rev-vdW-DF2 gives HCHO* → CH$_{2}$* + O* on Cp-precovered Ir(111) (1.9 Cp/nm²) (surface cell area 1.61 nm²) (remark: not checked against measurements; an adsorbed state may be short-lived; the layer has a lower arrangement that the search missed) a reaction energy for separately adsorbed reactants and products of -0.13 eV.
rev-vdW-DF2 predicts that AlH(CH$_{3}$)$_{2}$Cl* + Cu* → AlH(CH$_{3}$)Cl* + Cu(CH$_{3}$)* on θ-CuAl$_{2}$(101) with mixed Al/Cu termination (remark: this method puts whole depositions too far uphill; a bond is so stretched that an adsorbate may be little more than its pieces) has a reaction energy for separately adsorbed reactants and products of 0.20 eV.
r2SCAN+rVV10//rev-vdW-DF2 predicts that the reaction Rh(C2H4)2(Cp)* → Rh(cyclo[CCHCHCHCH])(C2H4)2* + H* on Rh(100) (remark: this method puts whole depositions too far uphill; an adsorbate's ring lies on the surface, and has nearly left its metal) has a reaction energy for separately adsorbed reactants and products of -0.61 eV.
optB88-vdW//rev-vdW-DF2 predicts that the decomposition of surface-bound HCHO to surface-bound CH$_{2}$ and O on Mo(110) with 1.7 coadsorbed C$_{6}$H$_{6}$ per nm² (surface cell area 1.75 nm²) (remark: not checked against measurements) has a reaction energy for separately adsorbed reactants and products of -1.60 eV.
r2SCAN+rVV10//rev-vdW-DF2 predicts that CH$_{3}$CH$_{2}$I* → CH$_{3}$CHI* + H* on Ru(0001) with 1.9 nm⁻² of preadsorbed 1,3-cyclohexadiene (1.59 nm² cell, chd: 1,3-cyclohexadiene) (remark: not checked against measurements; an adsorbed state may be short-lived) has a reaction energy for separately adsorbed reactants and products of 1.50 eV.
HSE06-D3(BJ)//r2SCAN+rVV10 with a ωB97M-V cluster correction gives the reaction I* + H* → HI(g) (recombinative desorption) at neighbouring atoms of two dimers in one row (Ge-I and Ge-H) on otherwise hydrogen-covered germanium (001)-(2×1) surface (2.56 nm² surface cell) (remark: not checked against measurements) an overall reaction energy, products separated of 2.81 eV.
rev-vdW-DF2 gives the elementary step *SiCl$_{3}$I → *SiCl$_{2}$I + *Cl on the Ni/Si-terminated (010) facet of NiSi in the cell setting with b < a < c (remark: not checked against measurements) a reaction energy for separately adsorbed reactants and products of -1.33 eV.
rev-vdW-DF2 gives the reaction SiH4* → SiH3* + H* on Si-terminated CoSi2(111) precovered with 6.3 CH2CHCH2 per nm² (1.12 nm² cell) (remark: not checked against measurements; the surface itself rearranges; the layer rearranges into a higher form than its reference, and a lower one may exist; the search may have missed a lower arrangement of the layer) a reaction energy for separately adsorbed reactants and products of 0.41 eV.
HSE06-D3(BJ)//r2SCAN+rVV10 with a ωB97M-V cluster correction predicts that the reaction O-H* + O-InMe2* → (O)2InMe* + CH4 (later ligand exchange; following O-H* + InMe3 → O-InMe2* + CH4; the grafted In is bonded to one O and one OH of the surface) on OH/H-terminated Si(100)-(2×1) (one of each per dimer, all OH on the same side of the dimer row) (1.18 nm² supercell) (remark: not checked against measurements) has an energy of reaction including desorption of the gaseous product of 0.08 eV, an E$_{adsorbed}$ products − E$_{reactants}$, before desorption of -0.14 eV and a desorption energy of the gaseous byproduct of 0.22 eV.
r2SCAN+rVV10//rev-vdW-DF2 gives the Langmuir–Hinshelwood reaction between HfF$_{4}$* and H* giving HfF$_{3}$* and HF* on Si-terminated HfSi(210) (axis convention b < c < a) (remark: this method puts whole depositions too far uphill) a reaction energy for separately adsorbed reactants and products of 1.91 eV.
optB88-vdW//rev-vdW-DF2 gives the reaction Hf(cyclo[CCHCHCHCH])Cp(NH)* → HfCp(NH)* + cyclo[CCHCHCHCH]* on Hf/N-terminated HfN(100) (remark: this method puts whole depositions too far uphill) a reaction energy for separately adsorbed reactants and products of 0.96 eV.